First-principles data

Compound & Space group & System & Functional & Remark & Result & expt. \\
\hline
RbTaF6 & Fm-3m & - & r2SCAN & doubtful & mean electron effective mass 8.49 electron masses & - \\
trigonal LaScNi2Sn2 & P-3m1 & - & r2SCAN & - & lattice constant a 4.444 Å; lattice constant c 7.345 Å; density 7.119 g/cm³; mean distance to the nearest neighbour 2.753 Å; shortest distance from La to its first shell of neighbours 3.334 Å; longest distance from La to its first shell of neighbours 3.673 Å & - \\
orthorhombic SiIn & Amm2 & - & PBEsol & - & volume 20.8 Å³ per atom & - \\
tetragonal HfO2 & - & - & PBEsol & doubtful: two programs disagree under PBEsol & mean lattice thermal conductivity at 300 K 4.599 W/(m K); lattice thermal conductivity across the c axis at 300 K 4.943 W/(m K); mean lattice thermal conductivity at 300 K with a single isotope of each element 4.603 W/(m K) & HfO2 (monoclinic, P21/c): thermal conductivity = 1.67 W/(m K) (311 K); HfO2 (phase not stated): thermal conductivity = 1.67 W/(m K) (311 K) \\
tetragonal HfTiIr2Cu2Ga2 & P-4m2 & - & PBEsol & - & lowest optical phonon at the zone centre (negative if imaginary) 57.98 cm⁻¹ & - \\
rhombohedral Rb3LuCl6 & R-3 & - & WC & - & lowest optical phonon at the zone centre (negative if imaginary) 48.57 cm⁻¹ & - \\
monoclinic KInS & P21/m & under biaxial strain of +1% in the (001) plane & HSE06 & - & calculated smallest direct gap 1.862 eV & - \\
orthorhombic RbBe3ZnPAs2 & Pmm2 & - & PBEsol & - & hole mass (harmonic mean over directions) 0.255 m_e & - \\
RbLiCdTe2 & I-4m2 & - & PET-OMAD-S (machine-learned potential) & - & shear modulus (Hill average) 10.33 GPa; Young's modulus (Hill average) 26.40 GPa; elastic constant C11 44.37 GPa; elastic constant C12 7.42 GPa; elastic constant C13 11.04 GPa; elastic constant C33 31.47 GPa & - \\
monoclinic MgPb2SnTe4 & C2/m & under 3 GPa & HSE06 & without LO-TO splitting & highest zone-center phonon frequency 195 cm⁻¹ & - \\
orthorhombic NbWAl & Cmcm & - & PET-OMat-S (machine-learned potential) & - & shear modulus (Hill average) 61.09 GPa; Young's modulus (Hill average) 165.0 GPa; Poisson's ratio (Hill average) 0.351; longitudinal speed of sound in a polycrystal 5.117 km/s; transverse speed of sound in a polycrystal 2.453 km/s; elastic Debye temperature 322.2 K & - \\
orthorhombic Sc3Se & Cmcm & - & rMS-RPBEl & doubtful: it includes the strain energy of another functional's geometry & formation energy -0.78 eV per atom & - \\
Co2PdPt5 & I4/mmm & +2.4% uniaxial strain along [001], other dimensions held & PBEsol & - & density of states within about 0.2 eV of the Fermi level 1.426 states/eV per atom; spin polarisation near the Fermi level -48.31 %; largest spin moment on one atom 1.985 μB; uniaxial stress, positive in tension 7.910 GPa & - \\
orthorhombic Mg5TiSn2 & C222 & keeping the Mg5TiAl2 lattice & PBEsol & - & net magnetic moment 0.13 μB per atom & - \\
triclinic Hf2Zr4Ga3O3 & P1 & - & PBEsol & - & volume 15.4 Å³ per atom & - \\
monoclinic Si5C3SnGe & Cm & - & PBEsol & - & density of states within about 0.4 eV of the Fermi level 0.217 states/eV per atom; shear modulus (Hill average) 81.93 GPa; Young's modulus (Hill average) 199.8 GPa; highest zone-centre vibration of the computed cell 816.6 cm⁻¹; Poisson's ratio (Hill average) 0.219; longitudinal speed of sound in a polycrystal 7.230 km/s & - \\